r²SCAN predicts that an O atom (bonded to 2 Ga and 1 Zn; 3.01 Å from the defect) at an O vacancy (charge 0; the missing O was bonded to 2 Ga and 1 Zn; nearest metals Ga at 1.6 Å, Ga at 1.6 Å, Zn at 2.0 Å, Zn at 3.8 Å and In at 3.8 Å) in amorphous InGaZnO4 (remark: such values missed their lab check; a learned potential made the glass) has a C_Q (e²qQ/h) of ¹⁷O of 4.08 MHz and a quadrupolar asymmetry parameter η_Q of 0.76. rev-vdW-DF2 gives CH3CH2CH2C on a NiSi(010) surface terminated by both Ni and Si atoms (indexed with b < a < c) a q_ads (Bader) of -1.46 e, a ΔΦ upon adsorption (1 adsorbate per 1.16 nm²) of -0.32 eV and a largest harmonic frequency of the adsorbed species of 3003 cm^-1. HSE06 gives a dangling-bond center Ga2In≡As• with added H near the interface of Al2O3-capped In0.5Ga0.5As(110) (1.0 Å into In0.5Ga0.5As from interface 2, bottom In0.5Ga0.5As (110) face / Al2O3) (remark: one site in one model; a lower structure may be missing; not checked against measurements) a H binding energy at fixed charge state q = 0 (free-atom reference, positive = bound) of 2.53 eV, a H binding energy at fixed charge state q = -1 (free-atom reference, positive = bound) of 1.02 eV, a hydrogen binding energy referenced to the free atom (Fermi energy at the In0.5Ga0.5As valence-band maximum, positive if favourable) of 2.41 eV, an E_b vs. free H atom (E_F = E_v + E_g/2 in In0.5Ga0.5As, > 0 if bound) of 2.15 eV and a hydrogen binding energy referenced to the isolated atom in the n-type limit (Fermi energy at the CBM of In0.5Ga0.5As, positive if favorable) of 1.89 eV. HSE06 predicts that C on O's site in alpha-quartz SiO2 in P3221 (charge 0, spin 1, about C1 symmetry, nucleus: O with 2 Si at 1.61 to 1.62 Å, 2.79 Å from the atom with the most spin) has a p contribution to the site's PAW-sphere spin magnetisation of 0.022 electrons. HSE06 (partly with r2SCAN force constants) + T-matrix and Boltzmann transport predicts that a substitutional vanadium impurity in diamond cubic elemental silicon (charge state -1, 2 unpaired electrons, free-carrier scattering neglected) (remark: the same calculation in r2SCAN missed its lab check on dopants that give free carriers; leaves out scattering by the defect's spin or reorientation; from a small supercell, whose images affect the defect strongly) has a κ_L at 300 K with 1 × 10¹⁷ defects/cm³ of 173 W/m-K, a κ_lat(300 K) at a defect concentration of 1×10¹⁸ cm⁻³ of 169 W/m-K, a lattice thermal conductivity κ_l (300 K, 1e19 defects/cm³) of 145 W/m-K, a lattice thermal conductivity (LTC) with 1 × 10^20 defects/cm^3 at T = 300 K of 87.1 W/m-K and a lattice part of the thermal conductivity at 300 K with 1 × 10²¹ defects per cm³ of 33.7 W/m-K. LAK + Boltzmann transport gives fcc Cu(100) with an ordered adlayer of one O atom per two primitive surface cells (c(2×2) pattern, 13 Å² surface cell) (remark: the same calculation in r2SCAN missed its lab check; the layer's order was imposed) a diffuse scattering fraction 1 - p (0 for specular scattering) of 0.097 and a resistivity size-effect coefficient per surface, Δρ × t, thick-film limit of 1.11 μΩ cm nm. HISS + transition-state theory with a kT/h prefactor predicts that a Ge dangling bond (backed by three O) near the interface of GeO2 on Ge(001) (3.7 Å into the amorphous GeO2 from interface 2, total charge 0, reaction: Ge-H + H′2 → Ge-H′ + HH′) (remark: one path at one site in one model; the products have a lower arrangement; not checked against measurements) has a log10 k_−1 (k_−1 in s⁻¹, reverse step, ZPE-corrected) at 125 °C of -26.3 and a log10 k_−1 (k_−1 in s⁻¹, reverse step, ZPE-corrected) at 400 °C of -10.0. HSE06-D3(BJ)//r2SCAN+rVV10 gives pristine rutile GeO2(110) (surface area of 1.43 nm² per cell) (remark: sensitive to the slab's thickness) an E_v of the slab relative to E_vac of -9.14 eV and a LUMO energy of the slab with respect to the vacuum level of -5.64 eV. one-shot HSE06 on r2SCAN+rVV10 orbitals and geometries predicts that a wurtzite ZnO (10-10) slab model (space group P63mc, 5 cation layers, no substrate) (bare surfaces) (remark: not checked against measurements) has a surface energy per unit area (mean of both faces) of 1.01 J/m2 and an excess energy over wurtzite bulk (P63mc) of 211.9 meV per cation. B2GP-PLYP-D3(BJ)//ωB97X-D3(BJ) predicts that the gas-phase dissociative ionization e⁻ + MoCp(OMe) → MoCp + OCH3⁺ (rearranged) + 2 e⁻ (remark: not checked against measurements) has a thermodynamic energy threshold E_thr at 0 K of 12.31 eV. PBEsol (partly with r2SCAN force constants) + T-matrix and Boltzmann transport gives Zn on Si's site in 3C-SiC in F-43m (charge -2, no free-carrier scattering) (remark: the same calculation in r2SCAN missed its lab check on dopants that give free carriers; the defect's scattering is probably a little low; may not be converged in the phonon mesh) a κ_L at 300 K with 1 × 10¹⁷ defects/cm³ of 480 W/m-K, a κ_lat(300 K) at a defect concentration of 1×10¹⁸ cm⁻³ of 461 W/m-K, a lattice thermal conductivity κ_l (300 K, 1e19 defects/cm³) of 379 W/m-K, a lattice thermal conductivity (LTC) with 1 × 10^20 defects/cm^3 at T = 300 K of 222 W/m-K and a lattice part of the thermal conductivity at 300 K with 1 × 10²¹ defects per cm³ of 99.1 W/m-K. RPBE//r2SCAN+rVV10 predicts that the reaction H* + H* → H2(g) (recombinative desorption) at the two atoms of one dimer (Si-H and Si-H) on H-terminated Si0.25Ge0.75(001)-(2×1) at the in-plane lattice parameter of Si (−3.0% strain) (A = 2.36 nm² per surface cell) (remark: r2SCAN+rVV10 missed its lab check on barriers; one random arrangement of the alloy) has an activation energy E_a of 2.47 eV and a ΔE‡_rev (adsorbed products) of 0.76 eV. transition-state theory with Eckart tunneling on PBE0-D3(BJ)//ωB97X-D3(BJ) gives the gas-phase abstraction Ir(MeCp)(chd) + H → Ir(cyclo[C(CH2)CHCHCHCH])(chd) + H2 (chd: 1,3-cyclohexadiene) (remark: not checked against measurements) a common logarithm of the high-pressure limiting rate coefficient in cm³ molecule⁻¹ s⁻¹ at 100 °C of -13.1, a common logarithm of the high-pressure limiting rate coefficient in cm³ molecule⁻¹ s⁻¹ at 200 °C of -12.7, a common logarithm of the high-pressure limiting rate coefficient in cm³ molecule⁻¹ s⁻¹ at 300 °C of -12.4 and a common logarithm of the high-pressure limiting rate coefficient in cm³ molecule⁻¹ s⁻¹ at 400 °C of -12.1. r2SCAN+rVV10 predicts that zinc blende AlN with Si on 18.8% of the cation sites and compensating vacancies on 6.25% of the cation sites (stress-free, one quasi-random Al36Si9N48 cell) has an effective number of nearest neighbors of Al of 3.9, an average bond length of Al of 1.881 angstrom, an effective number of nearest neighbors of Si of 3.8, an average bond length of Si of 1.754 angstrom, an effective number of nearest neighbors of N of 3.6 and an average bond length of N of 1.848 angstrom. PBEsol gives the band of the umbrella of SiH3 bonded to Si (one mode per cell) at the reacting site after the step Si2H6(g) → Si2H5* + H* (at two bonded surface atoms (bare Ge and bare Ge)) on otherwise H-covered Ge(110) (1.4 nm² cell) (remark: the product may have lower forms) a harmonic vibrational frequency of 808 cm^-1. r2SCAN+rVV10 gives one Nb atom on free-standing monolayer GaS with one S vacancy in the upper face (remark: not checked against measurements; the atom pulls one of the sheet's from its place; leaving the opening costs more) a barrier to cross the sheet from its most stable binding site of 3.11 eV. transition-state theory on r2SCAN-D4//PBE0-D3(BJ) predicts that the gas-phase reaction AsH2Et → AsH + C2H6 (remark: not checked against measurements; the products need a change of spin) has a log10 k_uni (s⁻¹) in the high-pressure limit at 200 °C of -8.6, a log10 k_uni (s⁻¹) in the high-pressure limit at 300 °C of -4.7 and a log10 k_uni (s⁻¹) in the high-pressure limit at 400 °C of -2.0. RPBE gives the Σ99 (557)/[1-10] symmetrical tilt grain boundary in face-centered cubic iridium (remark: the same calculation in r2SCAN missed its lab check; a lower structure may exist) a specific grain boundary energy of 1.366 J/m2. ωB97M-V//ωB97X-D3(BJ) gives electron-impact cracking of HfClBr2 gas to HfBr2⁺ + Cl + 2e⁻ (remark: not checked against measurements) a thermodynamic energy threshold E_thr at 0 K of 12.62 eV. HSE06 gives substitutional Ga on an Hf site near the amorphous HfO2/amorphous InGaZn4O7 interface (0.7 Å deep in the a-HfO2 layer measured from interface 1, bonded to 5 O) (remark: one site in one model; a metastable level; this method missed its lab check; includes rebonding) an ε_vert(0→-1) − E_VBM(a-InGaZn4O7) of 2.96 eV, an E(q = -1, geometry of q = 0) − E(q = -1, relaxed geometry) of 1.89 eV and a mass-weighted displacement ΔQ between charge states 0 and -1 of 10.3 amu^½ Å. PBEsol ΔSCF on r2SCAN geometries predicts that a H–F defect pair (H_i–F_O) in monoclinic zirconium oxide (charge 0, on the O site with 3 Zr at 2.05 to 2.16 Å, atom: O with 4 Zr at 2.08 to 2.30 Å, 4.0 Å from the defect) (remark: such values missed their lab check) has a ΔE_B(O 1s) relative to the same site in the perfect lattice of 0.23 eV and an O 1s core-level binding energy shift relative to the average over O sites in the perfect crystal of 0.45 eV. r2SCAN+rVV10 gives wurtzite GaN with La on 16.7% of the cation sites ((0001) film at -3% biaxial strain, one quasi-random Ga40La8N48 cell) (remark: not checked against measurements) a lattice constant a of 3.214 angstrom and a c-axis lattice constant of 5.450 angstrom. r2SCAN+rVV10 gives the reaction HF(g) → HF(surface, split or whole) on fluorinated rutile SnO2 (110) facet (initially 4.7 bridging and 4.7 terminal F/nm²) at a surface uptake of 0.8 HF/nm² (surface area of 1.29 nm² per cell) (remark: not checked against measurements; sensitive to the slab's thickness) a coverage-averaged reaction energy, 0 → this coverage of -0.48 eV. transition-state theory on optB88-vdW//r2SCAN+rVV10 predicts that dicarbonyl(methylcyclopentadienyl)(nitrosyl)molybdenum adsorbed on a full inhibitor layer of (dimethylamino)trimethylsilane (bound by SiMe3(NMe2) → SiC5H14N* + ½ H2; 2.0 per nm²) on clean molybdenum (110) surface (A = 1.54 nm² per cell) (remark: not checked against measurements; it binds more strongly between the inhibitors; with estimated vibrations) has a log10(k_des/s⁻¹) for molecular desorption at 150 °C of 11.4 and a log10(k_des/s⁻¹) for molecular desorption at 250 °C of 12.7.